At the r2SCAN+rVV10//rev-vdW-DF2 level, CH₃C(CH₂)₂NH₂/β-Mo₂N(001) (mixed Mo/N termination) (remark: the same calculation in rev-vdW-DF2 missed its lab check) shows a formation energy referenced to gas-phase CH₄, NH₃ and H₂ of 1.59 eV.

At the transition-state theory on rev-vdW-DF2//r2SCAN+rVV10 level, the reaction [C2H3O2]* + Hf(OtBu)4 → OtBu* + [C2H3O2]Hf(OtBu)3* (Hf(OtBu)4 = tetrakis(tert-butoxo)hafnium) at a full inhibitor layer of acetic acid (bound by AcOH → C2H3O2* + ½ H2; 7.6 per nm²), less one molecule per cell, on clean ruthenium (0001) surface (1.57 nm² cell, gas at 10 Pa) (remark: not checked against measurements; from a constrained structure, not a true saddle; its electronic state is in doubt; with estimated vibrations) shows a log10 k_fwd (k_fwd in s⁻¹, adsorbed reactant) at 250 °C of -37.8.

At the B2GP-PLYP-D3(BJ)//ωB97X-D3(BJ) level, the gas-phase reaction e + ReCl → Re⁺ + Cl + 2e (remark: not checked against measurements; includes a large, rough spin-orbit shift; a ground state's spin is unsure) shows a thermodynamic energy threshold E_thr at 0 K of 11.17 eV.

At the HSE06 (relaxed in HSE06) level, a single F-for-O substitution in amorphous-phase Ga₂O₃ (remark: a learned potential made the glass; not checked against measurements) shows a standard deviation among sites of the thermodynamic charge transition level (+1/-1) of 0.20 eV.

At the LAK on r2SCAN geometries level, an H atom (neighbours In at 1.84 Å (which has 5 O), In at 1.96 Å (4 O); nearest O at 2.79 and 2.80 Å) at an O vacancy holding one H (charge 0; as H on metal; the missing O was bonded to 3 In; nearest metals In at 2.0 Å, In at 2.1 Å, In at 2.1 Å, Ga at 3.5 Å and In at 3.8 Å) in amorphous In-Ga-Zn oxide (In:Ga:Zn = 3:1:1) (remark: not checked against measurements; a learned potential made the glass; it may ionize in a larger cell; this form is never the stable one in HSE06) shows a ¹H isotropic hyperfine coupling constant of 103 MHz, a smallest-magnitude principal value of the ¹H hyperfine tensor of 100 MHz, a second-strongest principal hyperfine coupling to the hydrogen-1 nucleus of 102 MHz and a largest-magnitude eigenvalue of the ¹H hyperfine matrix of 108 MHz.

According to HSE06 at r2SCAN's lattice, P on N's site next to interstitial H in wurtzite GaN (P63mc) (charge +1, Cs symmetry) (remark: the structure may be metastable in r2SCAN) has a H–N bond length at the defect of 1.018 Å.

At the PBEsol level, wurtzite Al₀.₇₅Sc₀.₂₅N with 16.7% La on the cation sublattice ((0001) film at +3% biaxial strain, one quasi-random Al28Sc12La8N48 cell, uniform polarization reversal through the layered hexagonal structure) (remark: the same calculation in r2SCAN+rVV10 missed its lab check; real films switch at far lower fields) shows an E_c,int from the path's maximum slope, forward direction of 15.4 MV/cm and a backward intrinsic coercive field (maximum-slope estimate from the switching path) of 17.6 MV/cm.

According to ωB97M-V//r2SCAN+rVV10, the reaction Cl* + H* → HCl(g) (recombinative desorption) at the two atoms of one dimer (Si-Cl and Si-H) on H-terminated Si₀.₇₅Ge₀.₂₅(001)-(2×1) apart from the reaction site (2.41 nm² cell) (remark: r2SCAN+rVV10 missed its lab check on barriers; no saddle was found; one random arrangement of the alloy) has an activation energy barrier (E_a) of 3.16 eV.

According to transition-state theory on HSE06-D3(BJ)//r2SCAN+rVV10, the reaction O-H* + Hf(MeCp)2Me2 → O-Hf(MeCp)2Me* + CH4 (Hf(MeCp)2Me2 = dimethylbis(methylcyclopentadienyl)hafnium) at a full inhibitor layer of (dimethylamino)trimethylsilane (bound by SiMe3(NMe2) + H* → SiC3H9* + C2H7N; 2.5 per nm²), less one molecule per cell, on amorphous HfO2 with 6.7 OH per nm² (1.19 nm² cell, gas at 10 Pa) (remark: not checked against measurements; one patch of a glass that a learned potential made; other bonds change too; with estimated vibrations) has a log10 k_r (reverse reaction, k_r in s⁻¹) at 250 °C of -17.1, an Arrhenius desorption energy E_des of the gaseous product, T = 250 °C of 0.06 eV and a base-10 logarithm of the product desorption rate constant in s⁻¹ at 250 °C of 12.3.

According to optB88-vdW//rev-vdW-DF2, the reaction Ni(EtCp)2* + H* → Ni(EtCp)* + EtCpH* on Si-terminated NiSi2(111) (EtCpH: 1-ethylcyclopentadiene) (remark: the same calculation in rev-vdW-DF2 missed its lab check; the path may rise further; only an estimate, as no saddle converged) has an E_a relative to separately adsorbed reactants of 1.10 eV.

At the r2SCAN+rVV10 level, wz-AlN:Mg,Hf with 12.5% Mg and 12.5% Hf as percentages of all cation sites (stress-free, one quasi-random Al36Mg6Hf6N48 cell, uniform polarization reversal through the layered hexagonal structure) shows a mean anion–cation relative displacement of 1.102 Å and an effective charge per anion over the polarisation reversal path of -3.00 e.

According to harmonic transition-state theory on rev-vdW-DF2, the reaction (MeCp)* → cyclo[C(CH2)CHCHCHCH]* + H* on Ir(111) (remark: this method missed its lab check on barriers) has a log10(k_f/s⁻¹) at 200 °C of 9.1, a log10(k_f/s⁻¹) at 300 °C of 9.9, a log10(k_f/s⁻¹) at 400 °C of 10.4 and a log₁₀(k_−1/s⁻¹), reverse step, per site with θ = 1 for each reacting adsorbate, T = 300 °C of 4.6.

According to PBEsol ΔSCF on HSE06 geometries, a Ga atom (bonded to 3 As at 2.38 to 2.44 Å; 3.2 Å from the defect's centre; 3.9 Å into the In0.5Ga0.5As from the interface) at an As vacancy (charge +1; 1.9 Å into the In0.5Ga0.5As from the interface) in a stack of Al2O3 on cation-terminated In0.5Ga0.5As(001) (remark: atoms' shifts narrowly missed their lab check; one small model of the interface; the alloy is an ordered stand-in) has a Ga 2p BE shift vs. the same atom without the defect of 0.39 eV, a Ga 2p initial-state shift referenced to the same atom without the defect of 0.46 eV and a final-state component of the Ga 2p CLS vs. the same atom in the defect-free cell of -0.07 eV.

According to HSE06 on r2SCAN geometries, an O atom (bonded to 1 In and 2 Ga; 3.42 Å from the defect) at interstitial H (charge -1; as H on metal; nearest metals Ga at 1.6 Å, Ga at 2.6 Å, Ga at 3.1 Å, Ga at 3.2 Å and Ga at 3.3 Å) in amorphous indium gallium oxide with an atomic In:Ga ratio of 1:5 (remark: such values missed their lab check; a learned potential made the glass; usually not the lowest form at this charge) has a C_Q(¹⁷O) of 7.03 MHz.

At the r2SCAN+rVV10 level, a C atom (bonded to 3 H and C) of intact adsorbed acetic acid on surface of dried amorphous SiO₂, with exposed Si atoms under strain and 1.4 free OH per square nanometre (coverage 0.69 per nm²) (remark: one small patch, and a learned potential made the glass; the surface is metastable, as it has a lower form; at best metastable, as a reacted form is lower) shows a d_C-H of 1.09 Å, a d(C–C) of 1.48 Å and a height above the topmost non-hydrogen atom of the adsorbate-free surface of 1.9 Å.

At the HSE06 on r2SCAN+rVV10 geometries level, polar orthorhombic (Pca21) ZrO2 with Ge on 6.25% of the cation sites ((001) film at +1% biaxial strain, one quasi-random Zr30Ge2O64 cell, uniform polarization reversal with the polar and spacer layers swapping roles) (remark: not checked against measurements) shows a ferroelectric switching barrier of 8.6 meV per formula unit.

At the r²SCAN level, an O atom (bonded to 2 Ga and 1 Zn; to 1 In, 2 Ga and 1 Zn without the defect; 3.93 Å from the defect) at interstitial H (charge +1; as a hydroxyl; nearest metals Ga at 2.3 Å, Zn at 2.4 Å, Ga at 2.7 Å, Zn at 2.9 Å and Ga at 3.6 Å) in a-In–Ga–Zn–O with cation ratio In:Ga:Zn = 1:1:2 (remark: not checked against measurements; a learned potential made the glass; without the cell's charged background, about 0.2 eV higher per unit of positive charge; with the core hole its sign may differ) shows an initial-state O 1s core-level binding energy shift relative to the O average in the defect-free film of -0.06 eV and an initial-state contribution to the O 1s binding energy shift, referenced to the same atom with no defect present of -0.20 eV.

According to PBE0-D3(BJ)/SMD//B3LYP-D4, H₃O⁺-mediated Si–O bond hydrolysis in Si(OSiH₃)₃–OSiH₃ (SiO₂ cluster model) in aqueous solution (3 further explicit waters, etchant at 1 mol/L, an alternative to the lowest path found, associative path) (remark: this method missed its lab check; probably too high, as the hydronium must stay beside the bond) has a ΔG‡ at 25 °C (maximum rise in G from the reactants or any prior minimum) of 101.3 kJ mol⁻¹.

According to r2SCAN+rVV10, dysprosium-doped ZrO₂ in the polar Pca2_1 phase, Dy on 12.5% of cation sites with compensating V_O on 3.12% of O sites (stress-free, one quasi-random Zr28Dy4O62 cell, single domain, axis 1 the long one and 3 along the polarization as counted from fluorite) (remark: not checked against measurements; a more distorted form of the stress-free polar phase is lower) has a piezoelectric tensor component d33 of -2.2 pm/V, a piezoelectric tensor component d31 of 1.3 pm/V, a piezoelectric tensor component d32 of -3.2 pm/V, a piezoelectric tensor component d15 of 0.5 pm/V, a piezoelectric tensor component d24 of 11.4 pm/V and a clamped-film piezoelectric coefficient d33,f along c of -2.91 pm/V.

According to r2SCAN+rVV10, the reaction MoO2Cl2 → MoOCl2* + O* (dissociative adsorption) on pristine Al(111) surface (1.10 nm² cell) (remark: not checked against measurements; other bonds change too) has a reaction energy relative to the separated reactants of -4.10 eV.

According to r2SCAN+rVV10, tetragonal (P42/nmc) HfO2 with Ti on 12.5% of the cation sites (stress-free, one quasi-random Hf28Ti4O64 cell) (remark: the tetragonal cell is distorted, and is tetragonal only on average) has an average Bader charge per Ti atom of 2.34 e, an average Bader charge per Hf atom of 2.74 e and an average Bader charge per O atom of -1.34 e.

According to r²SCAN, the (110) surface of TiC (Fm-3m) (15.3 Å slab, relaxed in the 1×1 cell, cut between atomic planes 1.53 Å apart, with Ti and C outermost on both sides, for the outermost C atom) has an outward displacement from the ideal bulk position of -0.01 Å, a displacement parallel to the surface from the ideal bulk site of 0.00 Å, a Bader charge of -1.56 e and a shortest carbon-titanium distance of 2.134 Å.

At the r2SCAN-D4//ωB97X-D3(BJ) level, the initial complex of MoO₂I₂ with BH₃ on the gas-phase ligand-exchange pathway to MoH(O)₂I + BH₂I (singlet) (remark: not checked against measurements) shows an enthalpy change from the free reactants at 298 K of -95.6 kJ mol⁻¹.

According to optB88-vdW//rev-vdW-DF2, Al(CH₃)₃F(a) → Al(CH₃)₃(a) + F(a) on the Al-terminated (110) face of Al₃Ta (remark: the same calculation in rev-vdW-DF2 missed its lab check; only an estimate, as no saddle converged) has a forward barrier E_a,fwd, referenced to the adsorbed reactant of 0.68 eV.